DFT results

crystal	method	remark	result
fcc Cu(111) on top of vacancy-ordered double perovskite Cs₂ZrCl₆(111)	r2SCAN+rVV10	this method failed a lab check: work of separation	work of separation per unit area 0.329 J/m²
Fm-3m KCl(100) on Pn-3m Cu2O(110), fit 3	r2SCAN+rVV10	-	work of separation per unit area 0.615 J/m²; minimum distance across the interface d_min 2.18 Å; interface dipole -1.07 eV